Simulation summary

monoclinic NbW₂Mo₈ (C2/m) | r²SCAN | a-axis length 13.05 Å | unit cell dimension b 4.475 Å | cell length c 6.898 Å
trigonal Cd₃Zn₃S₄Te₂ (P3m1), In_Zn defect (site 3 of 3), sublattice concentration 1/12 | HSE | calculated widest band gap in the vicinity of the Fermi level 1.178 eV | calculated HOMO-LUMO gap 0.000 eV
Mg6ZnGa (C2/m) | r²SCAN | mean density of states in a window of roughly ±0.4 eV centred on E_F 0.354 states/eV per atom
trigonal Ca₂Al₂Se₅ (P-3m1), Te_Se defect (6-fold site), sublattice concentration 1/20 | LDA | calculated widest band gap in the vicinity of the Fermi level 0.389 eV | calculated HOMO-LUMO gap 0.389 eV
ZrAg₄, (001) thin film, film thickness ~14 Å, {110}-oriented with respect to the parent cubic axes | HSE12+SOC | mean density of states in a window of roughly ±0.2 eV centred on E_F 0.374 states/eV per atom
tetragonal Ag₂CdGeTe₄ (I-4) | r²SCAN | a-axis length 6.428 Å | cell length c 12.51 Å
trigonal ordered Na₀.₅Li₀.₅NbSe₂ (P-3m1) | GGA-PBEsol | orientationally averaged effective hole mass (harmonic average) 0.707 m0 | G_Hill 46.96 GPa | VRH Young's modulus 115.6 GPa | elastic tensor component C11 150.3 GPa | elastic tensor component C12 41.61 GPa
hexagonal Sc₃Ni₂In₄ (P-6), Pb_In defect (11-fold site), sublattice concentration 1/12 | GGA-PBEsol | mean density of states in a window of roughly ±0.4 eV centred on E_F 0.422 states/eV per atom
hexagonal TaW₂MoP₄ (P-6m2), S_P defect (next to 3 Ta and 3 W), sublattice concentration 1/16 | GGA-PBEsol | mean density of states in a window of roughly ±0.4 eV centred on E_F 0.404 states/eV per atom
triclinic In₂Al₄AsSb₅ (P1), v_Al⁰ defect (site 3 of 4), relative to the pure elements, supercell of 24 atoms | GGA-PBEsol (remark: doubtful) | ΔE_f 2.16 eV
monoclinic ordered Cd₀.₂Zn₀.₈Se₀.₄Te₀.₆ (Cm), v_Zn⁰ defect (site 3 of 4), relative to the pure elements, supercell of 30 atoms | GGA-PBEsol (remark: doubtful) | ΔE_f 2.32 eV
Mg3Hf2 (R-3m), (11-20) surface, 6.3 Å film | LDA (remark: doubtful: it includes the strain energy of another functional's geometry) | surface energy σ 1.45 J m-2
monoclinic TaVPd₁₀ (C2/m) | SevenNet-0 (machine-learned potential) | mean atomic volume 15.4 Å3/atom
1T-hafnium ditelluride (P-3m1), Mg_Hf defect, x_Mg = 11.1% | optB88-vdW | mean density of states in a window of roughly ±0.4 eV centred on E_F 0.304 states/eV per atom
tetragonal TiNi₂Si₂ (I4/mmm), Cᵢ⁰ defect, cell size N_atoms = 25 | r²SCAN | displacement d_max of the most displaced host atom 0.209 Å
rhombohedral Te₂As₂S (R-3m), isolated sheet, 1 monolayer | rVV10 | cleavage energy E_cl 0.43 J m-2
orthorhombic MnFe₅Al₆ (Cmmm), (010) facet, d_slab = 12.1 Å | GGA-PBEsol | surface energy σ 2.20 J m-2
monoclinic Cs₂SnSb₂ (C2/c), v_Sb⁰ defect, cell size N_atoms = 30 | HSE | avg. 1NN radial relaxation around the defect (+ outward, − inward) -0.137 Å | displacement d_max of the most displaced host atom 0.357 Å
wolframite-type nickel molybdate (P2/c), Zn_Ni defect, sublattice concentration 1/4 | PBEsol+DMFT (remark: not the ground state) | largest persistent d-electron local moment in the paramagnet 1.819 μ_B | instantaneous d-shell moment (maximum over sites) 1.875 μ_B
BaCaCu2Si2 (P-3m1), Sb substituting for Si, 1 in 8 | MACE-MPA-0 (machine-learned potential) | substitution energy E_sub -0.91 eV
orthorhombic SrCaAuAl (Amm2) | HSE | calculated E_g 0.00 eV
tetragonal Ti₂NbSi₂ (P4/mbm), v_Nb⁰ defect, cell size N_atoms = 30 | GGA-PBEsol | mean density of states in a window of roughly ±0.4 eV centred on E_F 0.603 states/eV per atom
monoclinic Pd₈AuSn₂ (C2/m), (100) facet, d_slab = 13.3 Å | r²SCAN | mean distance to the closest neighbouring atom 2.681 Å | z_max − z_min of the slab's atomic positions 12.15 Å | minimum interatomic distance 2.629 Å
tetragonal Cs₂MgSnTe₄ (I-42m), Rb_Cs defect, sublattice concentration 1/8 | LDA | calculated widest band gap in the vicinity of the Fermi level 1.063 eV | calculated HOMO-LUMO gap 1.063 eV